Computed values

Formula, Functional, Ideal work of separation (W_sep) [J m-2], Shortest nearest-neighbor distance across the interface [angstrom], Interface dipole (ID) [eV]
PbS(110) (Fm-3m) deposited on RuAl2(001) (Fddd), r2SCAN+rVV10, 1.27, 2.39, -0.673